{"compound": "Mg3Ir2PdIn3", "system": "(10-10) film, about 13 Å thick (on the ordered crystal's own axes), with Ga for the outermost In", "method": "HSE06", "average DOS within approximately ±0.2 eV of the Fermi level [states/eV per atom]": 0.309}
{"compound": "Al5Pd2Zr", "system": "thin (100)-oriented layer, about 10 Å thick (on the ordered crystal's own axes), with In for the outermost Al", "method": "WC", "remark": "doubtful", "average DOS within approximately ±0.2 eV of the Fermi level [states/eV per atom]": 0.425}
{"compound": "Bi2AgPt(10-10) surface", "space_group": "P-3m1", "system": "11.5 Å film", "method": "WC", "average DOS within approximately ±0.2 eV of the Fermi level [states/eV per atom]": 0.426}
{"compound": "CuFeZr3(110) surface", "space_group": "C2/m", "system": "9.1 Å film", "method": "PBEsol", "average DOS within approximately ±0.2 eV of the Fermi level [states/eV per atom]": 1.061}
{"compound": "Mo4VGeSi2(101) surface", "space_group": "I4/mcm", "system": "6.5 Å film", "method": "BLYP", "average DOS within approximately ±0.2 eV of the Fermi level [states/eV per atom]": 0.812}
{"compound": "Y5IrZn4", "space_group": "P4/mmm", "system": "(110) surface, 9.9 Å film", "method": "LDA", "average DOS within approximately ±0.2 eV of the Fermi level [states/eV per atom]": 0.850}
{"compound": "HfCrP", "space_group": "P-62m", "system": "(10-10) surface, 11.4 Å film", "method": "r2SCAN", "average DOS within approximately ±0.2 eV of the Fermi level [states/eV per atom]": 0.421, "electron spin polarization in an energy window around EF [%]": -47.11, "max. atomic spin moment ms [μ_B]": 2.853}
{"compound": "Al2Y6N(111) surface", "space_group": "Fm-3m", "system": "11.0 Å film", "method": "HSE06", "average DOS within approximately ±0.2 eV of the Fermi level [states/eV per atom]": 0.780}
{"compound": "ScLa4(101) surface", "space_group": "I4/mmm", "system": "10.7 Å film", "method": "rMS-RPBEl", "average DOS within approximately ±0.2 eV of the Fermi level [states/eV per atom]": 1.648}
{"compound": "AlCoVTi", "system": "thin (110)-oriented layer, about 8 Å thick, with Zn for the outermost Al", "method": "PBEsol", "average DOS within approximately ±0.2 eV of the Fermi level [states/eV per atom]": 0.931, "electron spin polarization in an energy window around EF [%]": 47.69, "max. atomic spin moment ms [μ_B]": 1.264}
{"compound": "RuTaTi4(010) surface", "space_group": "C2/m", "system": "8.9 Å film", "method": "PBEsol", "average DOS within approximately ±0.2 eV of the Fermi level [states/eV per atom]": 1.316}
{"compound": "Ga3Mg(111) surface", "space_group": "Pm-3m", "system": "4.8 Å film", "method": "BEEF-vdW", "remark": "doubtful: the k-mesh, or the interpolation on it, may be too coarse", "average DOS within approximately ±0.2 eV of the Fermi level [states/eV per atom]": 0.415}
{"compound": "Al6Au3Co(11-20) surface", "space_group": "P3m1", "system": "4.2 Å film", "method": "LDA", "average DOS within approximately ±0.2 eV of the Fermi level [states/eV per atom]": 0.516}
{"compound": "Cu2RhBa(11-20) surface", "space_group": "R3m", "system": "4.3 Å film", "method": "PBEsol", "average DOS within approximately ±0.2 eV of the Fermi level [states/eV per atom]": 0.606}
{"compound": "NbZnGa", "space_group": "P4/nmm", "system": "(001) surface, 13.6 Å film", "method": "HISS", "average DOS within approximately ±0.2 eV of the Fermi level [states/eV per atom]": 0.342}
{"compound": "WTa2(001) surface", "space_group": "Cmcm", "system": "9.2 Å film", "method": "HSE06", "average DOS within approximately ±0.2 eV of the Fermi level [states/eV per atom]": 0.712}
{"compound": "NbSiC2", "space_group": "Pmn21", "method": "r2SCAN", "average DOS within approximately ±0.2 eV of the Fermi level [states/eV per atom]": 0.437}
{"compound": "NiTa2Si2(100) surface", "space_group": "C2/m", "system": "8.3 Å film", "method": "TASK", "average DOS within approximately ±0.2 eV of the Fermi level [states/eV per atom]": 0.596}
{"compound": "Al6CuNiPt2(010) surface", "space_group": "Cm", "system": "4.1 Å film", "method": "r²SCAN+rVV10", "remark": "doubtful", "average DOS within approximately ±0.2 eV of the Fermi level [states/eV per atom]": 0.446}
{"compound": "Ti2MoGe6", "space_group": "C222", "system": "(001) surface, 13.4 Å film", "method": "r2SCAN", "average DOS within approximately ±0.2 eV of the Fermi level [states/eV per atom]": 0.647}
{"compound": "MnPt2Al", "system": "(110) film, about 12 Å thick", "method": "LDA", "remark": "not the ground state", "average DOS within approximately ±0.2 eV of the Fermi level [states/eV per atom]": 0.496, "electron spin polarization in an energy window around EF [%]": -28.50, "max. atomic spin moment ms [μ_B]": 4.240}
{"compound": "InAuYb(10-10) surface", "space_group": "P-62m", "system": "13.5 Å film", "method": "r2SCAN", "remark": "doubtful", "average DOS within approximately ±0.2 eV of the Fermi level [states/eV per atom]": 1.592}
{"compound": "Pt5In", "system": "(010) film, about 12 Å thick, with Cu for the outermost Pt", "method": "PBEsol", "average DOS within approximately ±0.2 eV of the Fermi level [states/eV per atom]": 0.473}
{"compound": "ZnRuZr2(110) surface", "space_group": "P4/mmm", "system": "11.5 Å film", "method": "r2SCAN", "average DOS within approximately ±0.2 eV of the Fermi level [states/eV per atom]": 0.520}
{"compound": "Zr4CSb2As", "system": "thin (11-20)-oriented layer, about 7 Å thick, with Bi for the outermost Sb", "method": "LDA", "average DOS within approximately ±0.2 eV of the Fermi level [states/eV per atom]": 0.629}
{"compound": "BaIr2As2", "space_group": "I4/mmm", "system": "(100) surface, 4.0 Å film", "method": "r2SCAN", "average DOS within approximately ±0.2 eV of the Fermi level [states/eV per atom]": 0.866}
{"compound": "Cu3NiPt", "space_group": "Imm2", "method": "r²SCAN+rVV10", "average DOS within approximately ±0.2 eV of the Fermi level [states/eV per atom]": 0.622}
{"compound": "ZrCaP", "space_group": "P4/nmm", "method": "r2SCAN", "average DOS within approximately ±0.2 eV of the Fermi level [states/eV per atom]": 0.258}
{"compound": "Al4CuRu(101) surface", "space_group": "P4/nbm", "system": "11.7 Å film", "method": "HSE06", "average DOS within approximately ±0.2 eV of the Fermi level [states/eV per atom]": 0.327}
{"compound": "GaZn2Rh", "space_group": "P63/mmc", "method": "r²SCAN+D3(BJ)", "average DOS within approximately ±0.2 eV of the Fermi level [states/eV per atom]": 0.431}
{"compound": "Ni2PtCo2(110) surface", "space_group": "I4/mmm", "system": "5.5 Å film", "method": "HSE06", "remark": "doubtful: the run may have ended in a false, metastable or unconverged electronic or spin state", "average DOS within approximately ±0.2 eV of the Fermi level [states/eV per atom]": 0.228, "electron spin polarization in an energy window around EF [%]": 15.49, "max. atomic spin moment ms [μ_B]": 2.246}
{"compound": "In8CuAgNi2(110) surface", "space_group": "P422", "system": "9.3 Å film", "method": "r²SCAN+rVV10", "remark": "doubtful", "average DOS within approximately ±0.2 eV of the Fermi level [states/eV per atom]": 0.508}